formula & case & theory & remark & log10 of the first-order rate constant in s⁻¹ for barrier crossing from the adsorbed state at 100 °C & log10 of the first-order rate constant in s⁻¹ for barrier crossing from the adsorbed state at 200 °C & log10 of the first-order rate constant in s⁻¹ for barrier crossing from the adsorbed state at 300 °C & log10 of the first-order rate constant in s⁻¹ for barrier crossing from the adsorbed state at 400 °C \\
\hline
α-cristobalite SiO2(101) with 4.9 single silanols per nm² & reaction O-H* + Ta(NtBu)(NMe2)3 → O-Ta(NtBu)(NMe2)2* + HNMe2 (first ligand exchange), 1.63 nm² cell & transition-state theory on r2SCAN+rVV10 & this method missed its lab check on barriers; a barrierless path may exist; a lower path may exist & 11.8 & 11.9 & 12.0 & 12.1 \\